As1 Te2 Ti2 in R-3m, No. 166 by r²SCAN+rVV10 -> density 6.14 g/cm3, energy relative to competing phases -4 meV per atom, atomization energy per atom 4.52 eV/atom, DOS(EF) 0.45 per eV per atom
Mn1 O4 Sc1 Ti1 in C2/c, No. 15, double counting: following, kelvin: 600 by PBEsol+DMFT at 600 K -> relative spectral weight of the magnetic ions at the poorer edge of that gap 81 %